crystal	space group	system	functional	remark	result
Ta segregated at the Σ5 (210)[001] symmetric tilt grain boundary in bcc Mo	-	one solute atom per 0.89 nm²	GGA-PBEsol	the same calculation in r2SCAN missed its lab check	lowest segregation energy, referenced to a substitutional site in bulk Mo (negative values favour segregation) -0.13 eV
gaseous SnBr2I	-	name: dibromoiodotin	PBE0-D3(BJ)//ωB97X-D3(BJ)	not checked against measurements; probably a little low, as the bonds to iodine come out too short	electron affinity at the fixed neutral geometry 3.16 eV; VDE of the anion 4.12 eV
wurtzite AlN	P63mc	O on N's site next to a vacancy of Al, charge +1, spin 3/2, about Cs symmetry, nucleus: O with 3 Al at 1.83 to 1.84 Å, part of the defect, 3.49 Å from the atom with the most spin	r²SCAN on HSE06 geometries	a state with opposed spins is lower; the ground state is unsure; in a test radical the isotropic part was over 25% off the all-electron value	Fermi contact hyperfine coupling a_iso of ¹⁷O -1.28 MHz; ¹⁷O axial hyperfine parameter b with A∥ = a + 2b -0.91 MHz
initially bare α-quartz SiO2(0001), closed by siloxane bridges, after replacing 4.9 O per nm² by 2 F each	-	1.44 nm² cell	r²SCAN+rVV10	a rebuilt layer, which a real surface needn't reach	broken back-bond count per simulation cell 14
otherwise hydrogen-terminated Si(110) surface	-	band of the antisymmetric deformation of SiH3 bonded to Si (2 modes per cell) at the reacting site after the step SiH3Cl(g) → SiH3* + Cl* (at two bonded surface atoms (bare Si and bare Si)), 1.3 nm² cell	GGA-PBEsol	not checked against measurements; the product may have lower forms; rough, from few k-points	per-cell infrared absorption intensity summed over x and y in the surface plane 150 km/mol
InGaZnO₄ (amorphous, quench rate = 3 K/ps)	-	O atom (of a hydroxyl; neighbours Zn at 1.97 Å (which has 4 O), Zn at 2.05 Å (4 O), In at 2.22 Å (5 O); H at 0.984 Å; 0.98 Å from the defect) at an O vacancy holding two H (charge +2; as one H on metal and a hydroxyl; the missing O was bonded to 3 Ga; nearest metals Ga at 1.6 Å, Ga at 2.1 Å, Ga at 2.7 Å, Ga at 2.9 Å and In at 3.4 Å)	HSE06 ΔSCF on r²SCAN geometries	a learned potential made the glass; includes a lasting rearrangement of the glass; without the cell's charged background, about 0.2 eV higher per unit of positive charge	O 1s core-level shift (CLS) from the mean O binding energy in the pristine film 1.29 eV
a free-standing (010) film of 6 cation layers cut from monoclinic (P21/c) HfO2	-	with 1 × (3 O replaced by 2 N) on each face per 26 Å² cell	HSE06 on r²SCAN+rVV10 geometries	not checked against measurements; the k-mesh can miss a band edge	ionisation potential averaged over the two faces 8.00 eV; depth of the conduction band minimum below the vacuum level, averaged over both faces 4.32 eV; computed band gap (counting any surface states) 3.67 eV
bare Ru(0001) versus bare amorphous Al2O3	-	initial uptake of bis(ethylcyclopentadienyl)ruthenium after the inhibitor (dimethylamino)trimethylsilane (100 Pa; a layer with a one-molecule gap in each cell wherever it stays, which leaves bare Al2O3 with none), precursor at 10 Pa	transition-state theory on r²SCAN+rVV10 (no better than guessing on published processes)	this method missed its lab check on sticking probabilities; first steps on ideal surfaces, not a film's selectivity; one patch of a glass that a learned potential made; the limits are for a further step that takes 1 s or no time; this approach missed its lab check on selectivity; uptake on Ru(0001) may be too high; uptake on bare Al2O3 may be too high	lower limit of log10 of the uptake rate on Ru(0001) over that on bare Al2O3 (150 °C) 0.0; lower limit of log10 of the uptake rate on Ru(0001) over that on bare Al2O3 (250 °C) 0.0; lower limit of log10 of the uptake rate on Ru(0001) over that on bare Al2O3 (350 °C) 10.3; upper limit of log10 of the uptake rate on Ru(0001) over that on bare Al2O3 (150 °C) 20.2; upper limit of log10 of the uptake rate on Ru(0001) over that on bare Al2O3 (250 °C) 19.8; upper limit of log10 of the uptake rate on Ru(0001) over that on bare Al2O3 (350 °C) 19.4